Compound, Symmetry, System, Theory, Net spin moment of the cell [μB], Largest spin moment on one atom [μB]
rhombohedral ScCr2AlS6, R3, "neutral aluminum-on-chromium antisite defect (site 2 of 2), 30-atom supercell", DFT (r2SCAN), 15, 2.905